Calculated properties

Within r²SCAN+rVV10, HfGeS<sub>4</sub> in #36 (at T = 300 K) is found to have a lattice heat conductivity of 10 W/mK, an isotopically pure κ<sub>ph</sub> of 11 W/mK, a lattice thermal conductivity at a crystallite size of 100 nm of 5.9 W/mK, a thermal diffusivity α (lattice only) of 6.0 mm²/s, a heat capacity at constant volume (C<sub>v</sub>) of 1.71 MJ/(m³ K) and a heat-capacity-weighted phonon–phonon linewidth in per cent of frequency of 0.81.

Ga<sub>2</sub>TeS<sub>2</sub> in #109 (at T = 300 K) was studied in r²SCAN+rVV10, where its lattice heat conductivity equals 4.4 W/mK, its isotopically pure κ<sub>ph</sub> equals 4.5 W/mK, its lattice thermal conductivity at a crystallite size of 100 nm equals 2.0 W/mK, its thermal diffusivity α (lattice only) equals 2.9 mm²/s, its heat capacity at constant volume (C<sub>v</sub>) equals 1.49 MJ/(m³ K) and its heat-capacity-weighted phonon–phonon linewidth in per cent of frequency equals 1.1.

perovskite PrScO<sub>3</sub> (at T = 600 K) was studied in r²SCAN, where its lattice heat conductivity equals 2.8 W/mK, its isotopically pure κ<sub>ph</sub> equals 2.8 W/mK, its lattice thermal conductivity at a crystallite size of 100 nm equals 2.2 W/mK, its thermal diffusivity α (lattice only) equals 0.96 mm²/s, its heat capacity at constant volume (C<sub>v</sub>) equals 2.97 MJ/(m³ K) and its heat-capacity-weighted phonon–phonon linewidth in per cent of frequency equals 5.4.

Within r²SCAN+U, La2MgNiO6 in R-3 (at 600 K) is found to have a lattice heat conductivity of 1.8 W/mK, an isotopically pure κ<sub>ph</sub> of 1.8 W/mK, a lattice thermal conductivity at a crystallite size of 100 nm of 1.7 W/mK, a thermal diffusivity α (lattice only) of 0.52 mm²/s, a heat capacity at constant volume (C<sub>v</sub>) of 3.38 MJ/(m³ K) and a heat-capacity-weighted phonon–phonon linewidth in per cent of frequency of 5.9.

L12 VCo<sub>3</sub> (at T = 300 K) was studied in r²SCAN (remark: metallic, and in good metals electrons carry most of the heat; the lattice part leaves out scattering by electrons, so may be too high), where its lattice heat conductivity equals 55 W/mK, its isotopically pure κ<sub>ph</sub> equals 55 W/mK, its lattice thermal conductivity at a crystallite size of 100 nm equals 38 W/mK, its thermal diffusivity α (lattice only) equals 16 mm²/s, its heat capacity at constant volume (C<sub>v</sub>) equals 3.51 MJ/(m³ K) and its heat-capacity-weighted phonon–phonon linewidth in per cent of frequency equals 0.31.

Within r²SCAN, orthorhombic inverse perovskite Ca<sub>3</sub>SiO in #62 (at T = 600 K) is found to have a κ<sub>ph</sub> ∥ a of 1.8 W/mK, a κ<sub>ph</sub> ∥ b of 1.8 W/mK and a c-axis phonon thermal conductivity k<sub>ph</sub> of 1.9 W/mK.

VWSe2S2 in P-6m2 (at 600 K) was studied in r²SCAN+rVV10, where its lattice heat conductivity equals 26 W/mK, its isotopically pure κ<sub>ph</sub> equals 28 W/mK, its lattice thermal conductivity at a crystallite size of 100 nm equals 14 W/mK, its thermal diffusivity α (lattice only) equals 13 mm²/s, its heat capacity at constant volume (C<sub>v</sub>) equals 2.09 MJ/(m³ K) and its heat-capacity-weighted phonon–phonon linewidth in per cent of frequency equals 1.0.

Within r²SCAN+U, Ba<sub>3</sub>MnSb<sub>2</sub>O<sub>9</sub> in #164 (at T = 300 K) is found to have a κ<sub>ph</sub> ∥ a of 4.7 W/mK, a κ<sub>ph</sub> ∥ b of 4.7 W/mK and a c-axis phonon thermal conductivity k<sub>ph</sub> of 3.9 W/mK.

Within r²SCAN, Li2AlO(BO3) in P21/c (at 600 K) is found to have a lattice heat conductivity of 3.9 W/mK, an isotopically pure κ<sub>ph</sub> of 3.9 W/mK, a lattice thermal conductivity at a crystallite size of 100 nm of 3.2 W/mK, a thermal diffusivity α (lattice only) of 1.1 mm²/s, a heat capacity at constant volume (C<sub>v</sub>) of 3.49 MJ/(m³ K) and a heat-capacity-weighted phonon–phonon linewidth in per cent of frequency of 4.8.

Ni<sub>2</sub>Si(P<sub>2</sub>O<sub>7</sub>)<sub>2</sub> in #15 (at T = 600 K) was studied in r²SCAN+U, where its lattice heat conductivity equals 1.9 W/mK, its isotopically pure κ<sub>ph</sub> equals 1.9 W/mK, its lattice thermal conductivity at a crystallite size of 100 nm equals 1.8 W/mK, its thermal diffusivity α (lattice only) equals 0.66 mm²/s, its heat capacity at constant volume (C<sub>v</sub>) equals 2.97 MJ/(m³ K) and its heat-capacity-weighted phonon–phonon linewidth in per cent of frequency equals 4.3.

Within r²SCAN+U+rVV10, Cs<sub>3</sub>V<sub>2</sub>Br<sub>9</sub> in #194 (at T = 300 K) is found to have a lattice heat conductivity of 0.42 W/mK, an isotopically pure κ<sub>ph</sub> of 0.42 W/mK, a lattice thermal conductivity at a crystallite size of 100 nm of 0.38 W/mK, a thermal diffusivity α (lattice only) of 0.34 mm²/s, a heat capacity at constant volume (C<sub>v</sub>) of 1.23 MJ/(m³ K) and a heat-capacity-weighted phonon–phonon linewidth in per cent of frequency of 4.8.

Within r²SCAN+rVV10, PdO<sub>2</sub> in #186 (at T = 600 K) is found to have a lattice heat conductivity of 91 W/mK, an isotopically pure κ<sub>ph</sub> of 99 W/mK, a lattice thermal conductivity at a crystallite size of 100 nm of 49 W/mK, a thermal diffusivity α (lattice only) of 27 mm²/s, a heat capacity at constant volume (C<sub>v</sub>) of 3.35 MJ/(m³ K) and a heat-capacity-weighted phonon–phonon linewidth in per cent of frequency of 0.51.

Within r²SCAN+U, glaucochroite (CaMnSiO<sub>4</sub>) (at T = 600 K) is found to have a lattice heat conductivity of 2.6 W/mK, an isotopically pure κ<sub>ph</sub> of 2.7 W/mK, a lattice thermal conductivity at a crystallite size of 100 nm of 2.2 W/mK, a thermal diffusivity α (lattice only) of 0.90 mm²/s, a heat capacity at constant volume (C<sub>v</sub>) of 2.92 MJ/(m³ K) and a heat-capacity-weighted phonon–phonon linewidth in per cent of frequency of 5.2.

Within r²SCAN, Zn<sub>3</sub>(AsO<sub>4</sub>)<sub>2</sub> in #14 (at T = 300 K) is found to have a lattice heat conductivity of 1.2 W/mK, an isotopically pure κ<sub>ph</sub> of 1.2 W/mK, a lattice thermal conductivity at a crystallite size of 100 nm of 1.1 W/mK, a thermal diffusivity α (lattice only) of 0.52 mm²/s, a heat capacity at constant volume (C<sub>v</sub>) of 2.34 MJ/(m³ K) and a heat-capacity-weighted phonon–phonon linewidth in per cent of frequency of 5.5.

Within r²SCAN, WSb<sub>2</sub>O<sub>6</sub> in #4 (at T = 600 K) is found to have a lattice heat conductivity of 1.5 W/mK, an isotopically pure κ<sub>ph</sub> of 1.5 W/mK, a lattice thermal conductivity at a crystallite size of 100 nm of 1.4 W/mK, a thermal diffusivity α (lattice only) of 0.57 mm²/s, a heat capacity at constant volume (C<sub>v</sub>) of 2.69 MJ/(m³ K) and a heat-capacity-weighted phonon–phonon linewidth in per cent of frequency of 5.6.

Within r²SCAN, Ti3P-type Ta<sub>3</sub>Ge (at T = 600 K) (remark: metallic, and in good metals electrons carry most of the heat; the lattice part leaves out scattering by electrons, so may be too high) is found to have a κ<sub>ph</sub> ∥ a of 3.3 W/mK, a κ<sub>ph</sub> ∥ b of 3.3 W/mK and a c-axis phonon thermal conductivity k<sub>ph</sub> of 4.0 W/mK.

Nb3O7F in Cm (at 600 K) was studied in r²SCAN, where its lattice heat conductivity equals 4.1 W/mK, its isotopically pure κ<sub>ph</sub> equals 4.1 W/mK, its lattice thermal conductivity at a crystallite size of 100 nm equals 3.7 W/mK, its thermal diffusivity α (lattice only) equals 1.3 mm²/s, its heat capacity at constant volume (C<sub>v</sub>) equals 3.09 MJ/(m³ K) and its heat-capacity-weighted phonon–phonon linewidth in per cent of frequency equals 6.1.

Within r²SCAN+rVV10, BaCa<sub>2</sub>As<sub>2</sub> in #164 (at T = 300 K) is found to have a lattice heat conductivity of 3.4 W/mK, an isotopically pure κ<sub>ph</sub> of 3.5 W/mK, a lattice thermal conductivity at a crystallite size of 100 nm of 2.3 W/mK, a thermal diffusivity α (lattice only) of 2.8 mm²/s, a heat capacity at constant volume (C<sub>v</sub>) of 1.22 MJ/(m³ K) and a heat-capacity-weighted phonon–phonon linewidth in per cent of frequency of 1.5.

Within r²SCAN+U, Ba2FeInO5 in Imma (at 300 K) is found to have a lattice heat conductivity of 2.5 W/mK, an isotopically pure κ<sub>ph</sub> of 2.5 W/mK, a lattice thermal conductivity at a crystallite size of 100 nm of 2.0 W/mK, a thermal diffusivity α (lattice only) of 1.1 mm²/s, a heat capacity at constant volume (C<sub>v</sub>) of 2.20 MJ/(m³ K) and a heat-capacity-weighted phonon–phonon linewidth in per cent of frequency of 3.8.

CoCr<sub>2</sub>Se<sub>3</sub>S in #8 (at T = 300 K) was studied in r²SCAN, where its κ<sub>ph</sub> ∥ a equals 2.6 W/mK, its κ<sub>ph</sub> ∥ b equals 4.6 W/mK and its c-axis phonon thermal conductivity k<sub>ph</sub> equals 3.8 W/mK.

Within r²SCAN, YCuO3 in Pnma (at 300 K) is found to have a lattice heat conductivity of 9.4 W/mK, an isotopically pure κ<sub>ph</sub> of 9.5 W/mK, a lattice thermal conductivity at a crystallite size of 100 nm of 6.4 W/mK, a thermal diffusivity α (lattice only) of 3.3 mm²/s, a heat capacity at constant volume (C<sub>v</sub>) of 2.87 MJ/(m³ K) and a heat-capacity-weighted phonon–phonon linewidth in per cent of frequency of 1.3.

AgMgCr<sub>4</sub>Se<sub>8</sub> in #216 (at T = 300 K) was studied in r²SCAN (remark: metallic, and in good metals electrons carry most of the heat; the lattice part leaves out scattering by electrons, so may be too high), where its lattice heat conductivity equals 5.4 W/mK, its isotopically pure κ<sub>ph</sub> equals 5.5 W/mK, its lattice thermal conductivity at a crystallite size of 100 nm equals 2.6 W/mK, its thermal diffusivity α (lattice only) equals 3.0 mm²/s, its heat capacity at constant volume (C<sub>v</sub>) equals 1.78 MJ/(m³ K) and its heat-capacity-weighted phonon–phonon linewidth in per cent of frequency equals 1.1.

MgTiIrAl in #216 (at T = 300 K) was studied in r²SCAN, where its lattice heat conductivity equals 11 W/mK, its isotopically pure κ<sub>ph</sub> equals 11 W/mK, its lattice thermal conductivity at a crystallite size of 100 nm equals 6.8 W/mK, its thermal diffusivity α (lattice only) equals 4.5 mm²/s, its heat capacity at constant volume (C<sub>v</sub>) equals 2.44 MJ/(m³ K) and its heat-capacity-weighted phonon–phonon linewidth in per cent of frequency equals 1.0.

Ca<sub>2</sub>GaGeN in #11 (at T = 600 K) was studied in r²SCAN, where its lattice heat conductivity equals 1.8 W/mK, its isotopically pure κ<sub>ph</sub> equals 1.9 W/mK, its lattice thermal conductivity at a crystallite size of 100 nm equals 1.4 W/mK, its thermal diffusivity α (lattice only) equals 0.93 mm²/s, its heat capacity at constant volume (C<sub>v</sub>) equals 1.99 MJ/(m³ K) and its heat-capacity-weighted phonon–phonon linewidth in per cent of frequency equals 5.2.

Li2SiO3 in Cmc21 (at 600 K) was studied in r²SCAN, where its κ<sub>ph</sub> ∥ a equals 5.2 W/mK, its κ<sub>ph</sub> ∥ b equals 6.0 W/mK and its c-axis phonon thermal conductivity k<sub>ph</sub> equals 7.8 W/mK.

Within r²SCAN, Al<sub>2</sub>Sn(BO<sub>3</sub>)<sub>2</sub>F<sub>2</sub> in #141 (at T = 600 K) is found to have a κ<sub>ph</sub> ∥ a of 2.1 W/mK, a κ<sub>ph</sub> ∥ b of 2.1 W/mK and a c-axis phonon thermal conductivity k<sub>ph</sub> of 2.2 W/mK.

AgInGeSe<sub>4</sub> in #82 (at T = 300 K) was studied in r²SCAN+rVV10, where its lattice heat conductivity equals 2.3 W/mK, its isotopically pure κ<sub>ph</sub> equals 2.3 W/mK, its lattice thermal conductivity at a crystallite size of 100 nm equals 1.3 W/mK, its thermal diffusivity α (lattice only) equals 1.5 mm²/s, its heat capacity at constant volume (C<sub>v</sub>) equals 1.52 MJ/(m³ K) and its heat-capacity-weighted phonon–phonon linewidth in per cent of frequency equals 1.9.

Ba<sub>2</sub>SrSi<sub>6</sub>O<sub>12</sub>N<sub>2</sub> in #147 (at T = 600 K) was studied in r²SCAN, where its lattice heat conductivity equals 1.9 W/mK, its isotopically pure κ<sub>ph</sub> equals 1.9 W/mK, its lattice thermal conductivity at a crystallite size of 100 nm equals 1.7 W/mK, its thermal diffusivity α (lattice only) equals 0.71 mm²/s, its heat capacity at constant volume (C<sub>v</sub>) equals 2.65 MJ/(m³ K) and its heat-capacity-weighted phonon–phonon linewidth in per cent of frequency equals 3.5.

Within r²SCAN+U, Y<sub>2</sub>ZnMnO<sub>6</sub> in #14 (at T = 300 K) is found to have a κ<sub>ph</sub> ∥ a of 4.9 W/mK, a κ<sub>ph</sub> ∥ b of 4.7 W/mK and a c-axis phonon thermal conductivity k<sub>ph</sub> of 5.1 W/mK.

Ba2MnTeO6 in Fm-3m (at 300 K) was studied in r²SCAN+U, where its lattice heat conductivity equals 5.9 W/mK, its isotopically pure κ<sub>ph</sub> equals 6.0 W/mK, its lattice thermal conductivity at a crystallite size of 100 nm equals 4.3 W/mK, its thermal diffusivity α (lattice only) equals 2.4 mm²/s, its heat capacity at constant volume (C<sub>v</sub>) equals 2.44 MJ/(m³ K) and its heat-capacity-weighted phonon–phonon linewidth in per cent of frequency equals 1.5.

Within r²SCAN+rVV10, BaSr<sub>2</sub>Bi<sub>2</sub> in #164 (at T = 600 K) is found to have a κ<sub>ph</sub> ∥ a of 0.70 W/mK, a κ<sub>ph</sub> ∥ b of 0.70 W/mK and a c-axis phonon thermal conductivity k<sub>ph</sub> of 0.86 W/mK.

sulvanite-type Cu<sub>3</sub>TaSe<sub>4</sub> in #215 (at T = 300 K) was studied in r²SCAN, where its lattice heat conductivity equals 5.7 W/mK, its isotopically pure κ<sub>ph</sub> equals 5.7 W/mK, its lattice thermal conductivity at a crystallite size of 100 nm equals 2.6 W/mK, its thermal diffusivity α (lattice only) equals 3.3 mm²/s, its heat capacity at constant volume (C<sub>v</sub>) equals 1.73 MJ/(m³ K) and its heat-capacity-weighted phonon–phonon linewidth in per cent of frequency equals 1.9.